Calculations on Ti3Cu4SiGe (space group P-62c) with r²SCAN yield a density ρ of 6.676 g/cm^3, a mean nearest-neighbour (NN) spacing of 2.417 Å, a length of lattice vector a of 6.115 Å and a length of lattice vector c of 7.657 Å.
Calculations on InGa3N3As (space group R3m) with r²SCAN yield a density ρ of 6.072 g/cm^3, a mean nearest-neighbour (NN) spacing of 2.040 Å, a length of lattice vector a of 3.146 Å, a length of lattice vector c of 42.21 Å and a mean N-site bond distance (CN = 4) of 1.962 Å.
Calculations on IrAlO₄ (space group Cmmm, No. 65) with r²SCAN yield a density ρ of 7.923 g/cm^3 and a mean nearest-neighbour (NN) spacing of 1.909 Å.
With r²SCAN, we obtain for MgCoCu₂B (space group P4/mmm, No. 123) a density ρ of 6.213 g/cm^3, a mean nearest-neighbour (NN) spacing of 2.097 Å, a length of lattice vector a of 3.940 Å, a length of lattice vector c of 3.807 Å and a mean Cu-site bond distance (CN = 2) of 1.970 Å.
Calculations on In₃BAs₄ (space group Amm2, No. 38) with r²SCAN yield a density ρ of 5.543 g/cm^3, a mean nearest-neighbour (NN) spacing of 2.370 Å, a length of lattice vector a of 4.095 Å, a b lattice parameter of 8.189 Å, a length of lattice vector c of 11.70 Å and a first-shell ⟨d⟩ at the As site of 2.402 Å.
Calculations on Y₂ZnSnO₆ (space group C2/m, No. 12) with HSE yield a density ρ of 6.101 g/cm^3, a mean nearest-neighbour (NN) spacing of 2.072 Å, a length of lattice vector a of 9.864 Å, a b lattice parameter of 5.528 Å, a length of lattice vector c of 5.422 Å and a lattice angle β of the conventional cell of 122.5 degrees.
With r²SCAN, we obtain for La₂Rh₃Cd (space group R3̄m, No. 166) a density ρ of 9.585 g/cm^3, a mean nearest-neighbour (NN) spacing of 2.785 Å, a length of lattice vector a of 5.788 Å, a length of lattice vector c of 12.52 Å and a mean Cd-site bond distance (CN = 6) of 2.673 Å.
With r²SCAN, we obtain for Ta₂NbW₅ (space group Fmm2, No. 42) a density ρ of 17.25 g/cm^3 and a mean nearest-neighbour (NN) spacing of 2.771 Å.